Calculated properties

C10H8Cl2N2OPb (#5)
functional: HSE06 hybrid DFT
theoretical smallest direct gap: 3.13 eV
theoretical electronic band gap E_g with SOC included: 3.02 eV
theoretical smallest same-k valence-to-conduction gap with SOC: 3.09 eV

Cu2NiF8 (P21/c)
functional: HSE06 hybrid DFT
theoretical smallest direct gap: 2.22 eV

K2Sc2UTe6 (#12)
functional: HSE06 hybrid DFT
theoretical smallest direct gap: 1.65 eV

Cu2MnTe2 (F-43m)
functional: r2SCAN meta-GGA
theoretical smallest direct gap: 0.81 eV
theoretical electronic band gap E_g with SOC included: 0.63 eV

Na3Np3HfS8 (#166)
functional: HSE06 hybrid DFT
theoretical smallest direct gap: 1.10 eV

CsK2TaPo4 (I-42m)
functional: HSE06 hybrid DFT
theoretical smallest direct gap: 1.56 eV
theoretical electronic band gap E_g with SOC included: 1.12 eV
theoretical smallest same-k valence-to-conduction gap with SOC: 1.12 eV

C17H14AuClN2 (#2)
functional: r²SCAN+rVV10
theoretical smallest direct gap: 2.37 eV
theoretical electronic band gap E_g with SOC included: 2.24 eV

Cs4CaZn3F12 (#166)
functional: HSE06 hybrid DFT
theoretical smallest direct gap: 7.66 eV
theoretical electronic band gap E_g with SOC included: 7.64 eV